LaCu10In (Pmmm) by r2SCAN => σ_abs/V for a small spherical nanoparticle in water at λ = 400–700 nm 20 μm²/μm³, σ_abs/V for a small spherical nanoparticle in water at λ = 700–1350 nm 3.4 μm²/μm³